PSeBr (space group P21/c) was studied in r2SCAN+rVV10, where its hole effective mass m_h* at 21° from the (100) normal equals 0.86 mₑ, its effective mass of holes in the [10−1] direction equals 3.2 mₑ and its hole mass along the b-axis equals 4.5 mₑ.